monoclinic In2VF6 (C2/m) (spins alternating (001) planes) was studied in BLYP, where its net magnetic moment μ equals 0.0 μB per atom.
tetragonal ordered PbSn0.5Si0.5Sb2 (I-4) was studied in r2SCAN, where its unit-cell edge length a equals 8.356 Å, its unit-cell edge length c equals 6.497 Å, its mass density equals 7.675 g cm⁻³, its mean NN distance equals 2.927 Å, its shortest Sb–neighbor distance in the first coordination shell equals 2.791 Å and its largest Sb–ligand distance in the first coordination shell equals 3.289 Å.
orthorhombic KCO2H (Cmcm) (+2% biaxial strain in the (100) plane) was studied in r²SCANh, where its R(589 nm) equals 4.088 %, its index of refraction n for 589 nm light equals 1.507, its extinction coefficient k at 589 nm equals 0.000, its index of refraction n for 193 nm light equals 1.746 and its extinction coefficient k at 193 nm equals 0.007.
tetragonal HfV2N (P4/nmm) was studied in r²SCAN+SOC, where its volume equals 13 A^3/atom.
cubic RbKMnF6 (F-43m) (spins tetrahedral) was studied in Hartree-Fock (remark: doubtful: the k-mesh, or the interpolation on it, may be too coarse), where its E − E(FM start) equals -0.259 meV per Mn atom.
Within HSE06, Co3Pd2 (P4/mmm) (on the lattice of Co3Ni2) is found to have a net magnetic moment μ of 1.3 μB per atom.
tetragonal Cs2NaVClF5 (I4mm) (spins alternating (101) planes) was studied in HSEsol, where its net magnetic moment μ equals 0.0 μB per atom.
L10 NiPt (+1.2% biaxial strain in the (100) plane) was studied in PBEsol+DMFT, where its calculated bandgap equals 0.0 eV. As measured, unstrained Pt0.5Ni0.5 (alloy, disordered fcc, Fm-3m) has a band gap of 0 eV (a metal, no gap).
cubic MgTaRuAu (F-43m) was studied in PBEsol, where its lowest ω_opt(Γ) (< 0 if imaginary) equals 96.85 1/cm.
Within HSE06, Sn3Ge3Se5Te (P4mm) is found to have a calculated bandgap of 0.4 eV.
hexagonal MnCrP2 (P63/mmc) (on the lattice of MnWP2) was studied in PET-OMat-S (machine-learned potential), where its modulus of rigidity (Hill average) equals 62.69 GPa, its Hill Young's modulus EH equals 118.7 GPa, its second-order elastic constant C11 equals 84.21 GPa, its second-order elastic constant C12 equals -16.57 GPa, its second-order elastic constant C13 equals 26.02 GPa and its second-order elastic constant C33 equals 105.9 GPa.
tetragonal Hf2Ti2IrCu (P4/mmm) (-1.2% biaxial strain in the (001) plane) was studied in PBEsol, where its density of states within about 0.2 eV of the Fermi energy equals 0.475 states/eV per atom, its E_strain equals 3.574 meV/atom and its half-trace of the in-plane stress tensor (compression negative) equals -2.559 GPa.
tetragonal Y5NiSe4 (I4/m) (+2.4% biaxial strain in the (001) plane, other dimensions held) was studied in r2SCAN, where its density of states within about 0.2 eV of the Fermi energy equals 0.714 states/eV per atom, its E_strain equals 13.66 meV/atom and its half-trace of the in-plane stress tensor (compression negative) equals 3.461 GPa.
Within r2SCAN, Ti2TaNbCo12 (P4/mmm) (+0.8% uniaxial strain along [100]) is found to have a density of states within about 0.4 eV of the Fermi energy of 1.011 states/eV per atom, an E_strain of 0.529 meV/atom and an applied uniaxial stress (σ > 0 for tension) of 2.031 GPa.
Within PBEsol, Au2CoSn (Fm-3m) (remark: not the ground state) is found to have an average Fermi velocity of 2.672 10⁵ m/s, a spin polarisation near the Fermi level of -62.28 %, a maximum site-projected spin moment of 1.461 μB and an energy per atom referenced to the P4/mmm structure of 27.75 meV/atom.
rhombohedral Na2Mn3Cl8 (R-3m) (spins up-up-down) was studied in optPBE-vdW, where its net magnetic moment μ equals 0.4 μB per atom.
Within PET-OMat-S+D3(BJ) (machine-learned potential), monoclinic GaBr2I (C2/m) (at 6 GPa) is found to have a volume of 28 A^3/atom.
rhombohedral Ce2SeH4 (R-3m) was studied in r2SCAN, where its volume equals 15 A^3/atom.
Within SevenNet-l3i5 (machine-learned potential), CrFeH (Pmma) is found to have a lowest ω_opt(Γ) (< 0 if imaginary) of 122.5 1/cm.
Within PBEsol, orthorhombic Ti3Nb3Ge4 (Amm2) (+1% biaxial strain in the (001) plane) is found to have a density of states within about 0.2 eV of the Fermi energy of 0.409 states/eV per atom, an E_strain of 2.796 meV/atom and a half-trace of the in-plane stress tensor (compression negative) of 2.899 GPa.
Within MACE-MPA-0 (machine-learned potential), MnCuNi2Al4 (P4/mmm) is found to have a ΔHf of -0.4 eV per atom.
monoclinic Pb3ZnSSe3 (Cm) was studied in MACE-MPA-0 (machine-learned potential), where its lowest ω_opt(Γ) (< 0 if imaginary) equals 32.30 1/cm.
Within PBEsol, orthorhombic Mo4Co3Ir (Pmm2) (at 6 GPa) is found to have a volume of 13 A^3/atom.
CuSnCl3 (Pm) was studied in MACE-MPA-0 (machine-learned potential), where its volume equals 30 A^3/atom.
orthorhombic In3Ga3PSb5 (Pmm2) was studied in PBEsol, where its volume equals 24 A^3/atom.
monoclinic ordered CaAuGa1.5Al0.5 (Cm) (at 4 GPa) was studied in HLE17, where its calculated bandgap equals 0.0 eV.
Au4Cu3Li (I4/mmm) was studied in r2SCAN (remark: without LO-TO splitting), where its highest Γ-point phonon frequency equals 390 1/cm.
Mn3SnN (Cmcm) was studied in PBEsol, where its longitudinal wave velocity of the polycrystalline aggregate equals 5.159 km s⁻¹, its polycrystalline transverse sound velocity equals 2.406 km s⁻¹ and its ΘD (elastic) equals 351.6 K.
Cd2Zn3S2Se3 (Imm2) was studied in r2SCAN, where its calculated bandgap equals 1.5 eV.
Within rVV10, cubic FeNbF6 (Fm-3m) is found to have a density of states within about 0.2 eV of the Fermi energy of 0.663 states/eV per atom, a spin polarisation near the Fermi level of -100 %, a modulus of rigidity (Hill average) of 23.31 GPa, a Hill Young's modulus EH of 63.81 GPa, a second-order elastic constant C11 of 155.7 GPa and a second-order elastic constant C12 of 43.62 GPa.
MoCrSb4 (Cm) (+1.2% biaxial strain in the (001) plane) was studied in r2SCAN, where its largest Cr–ligand distance in the first coordination shell equals 3.054 Å and its out-of-plane strain ε⊥ for the (001) orientation equals -0.754 %.
Within SevenNet-0 (machine-learned potential), hexagonal Hf4MgN2Te (P-6m2) is found to have a modulus of rigidity (Hill average) of 40.41 GPa, a Hill Young's modulus EH of 109.5 GPa, a second-order elastic constant C11 of 190.8 GPa, a second-order elastic constant C12 of 90.27 GPa, a second-order elastic constant C13 of 101.4 GPa and a second-order elastic constant C33 of 162.5 GPa.